Task: estimate the r2SCAN result for BaRuVO6 (space group P312).
Answer: magnetic moment 0.00 μ_B/atom

Experiment gives Mg3TeO6 (R-3) a Debye temperature of 320 K.
Q: What does r2SCAN give for Mg3TeO6 (space group R-3)?
A: The bulk-to-shear modulus ratio is 1.78, the longitudinal speed of sound is 7.32 km s⁻¹, the shear sound velocity is 4.15 km s⁻¹, the Debye sound velocity v_D is 4.61 km s⁻¹, the Debye temperature θ_D is 617 K and the lower limit of lattice thermal conductivity is 1.8 W/m·K.